DFT results

- t-HfO2 (101) slab in vacuum (P42/nmc, 5 cation layers), orientation given for a 3.6 × 3.6 × 5.2 Å bulk cell, each surface carrying 4 adsorbed H2O per 45 Å²: r²SCAN on r²SCAN+rVV10 geometries (remark: the same calculation in r2SCAN+rVV10 missed its lab check; the bare film is only metastable; it may have no barrier to the lower form; only metastable) ΔE_ads per H2O vs. the bare slab (exothermic if negative) -1.179 eV
- unsupported (100) nanosheet comprising 6 cationic layers of orthorhombic Pbcn-Hf0.5Zr0.5O2, 1 H2O adsorbed on each side of the slab per 30 Å² cell, Hf and Zr on alternating planes, indexed to a 4.9 × 5.7 × 5.2 Å bulk cell: HSE06 on r²SCAN+rVV10 geometries (remark: the same calculation in r2SCAN+rVV10 missed its lab check; the bare film is only metastable) ΔE_ads per H2O vs. the bare slab (exothermic if negative) -1.790 eV
- isolated slab with 6 metal-atom layers built from bulk ferroelectric Pca21 ZrO2 in the (001) orientation, polar c axis, 1 O replaced by NH per 27 Å² cell on each surface, faces labeled by the as-cut polarization: r²SCAN on r²SCAN+rVV10 geometries (remark: not checked against measurements; the film left that phase as it relaxed, and what it became depends on the search; rough, as the bare film leaves this phase) ΔE_rxn of the bare slab with NH3, evolving H2O, per O exchanged for NH (negative if exothermic) 1.174 eV